{"formula": "amorphous Ga-Zn oxide (Ga:Zn = 1:5)", "case": "Zn atom (with a share of the trapped electrons; neighbours O at 1.93, 1.97 and 2.16 Å; nearest metal Zn at 2.38 Å; 1.95 Å from the defect) at an O vacancy (charge 0; the missing O was bonded to 5 Zn; nearest metals Zn at 1.9 Å, Zn at 2.0 Å, Zn at 2.1 Å, Zn at 2.4 Å and Zn at 2.6 Å)", "xc": "LAK on r2SCAN geometries", "remark": "such values missed their lab check; a learned potential made the glass", "quadrupole coupling C_Q of ⁶⁷Zn [MHz]": 23.4, "field-gradient asymmetry η": 0.47}
{"formula": "bulk CdTe (F-43m) in which 6.25% of the tellurium sites are occupied by chlorine (impurity density 9.0×10²⁰ cm⁻³)", "case": "non-SOC calculation, ordered array of charge-neutral dopants, undoped r2SCAN+rVV10 cell parameters", "xc": "TASK on r2SCAN geometries", "remark": "the same calculation in HSE06 missed its lab check", "calculated change in the band gap (undoped host with as many electrons in jellium) [eV]": -0.057}
{"formula": "vacant O site near the interface of orthorhombic-phase HfO2(100) on amorphous Al2O3", "case": "0.8 Å into the orthorhombic HfO2 from interface 1, at a site bonded to 1 Al + 2 Hf, Fermi level at the VBM of orthorhombic HfO2, against O2 molecules", "xc": "r2SCAN", "remark": "one site in one model; not checked against measurements", "formation energy (charge +2) [eV]": -0.87, "formation energy (charge +1) [eV]": 2.82, "formation energy (charge 0) [eV]": 6.73}
{"formula": "SiH2F(ads) → SiHF(ads) + H(ads) on clean Si-terminated ZrSi2(021), axes c < a < b", "xc": "harmonic transition-state theory on r2SCAN+rVV10//rev-vdW-DF2", "remark": "the same calculation in rev-vdW-DF2 missed its lab check on barriers", "log10 of the forward rate constant in s⁻¹ (200 °C)": 7.7, "log10 of the forward rate constant in s⁻¹ (300 °C)": 8.6, "log10 of the forward rate constant in s⁻¹ (400 °C)": 9.2, "log10 of the backward rate constant in s⁻¹ (300 °C, per site at unit coverages)": 5.0}